First-principles data

Compound; Symmetry; Case; Method; Result
Zn3BeS4; P-43m; (100) surface, ending in half a plane of Zn over 2 S; DFT (r2SCAN); change in distance of the outermost Zn atoms from the slab midplane on relaxation -1.04 angstrom
AgTh₂ (211); I4/mcm, No. 140; Ag-terminated, with Th beneath; DFT (r2SCAN); change in distance of the outermost Ag atoms from the slab midplane on relaxation 0.00 angstrom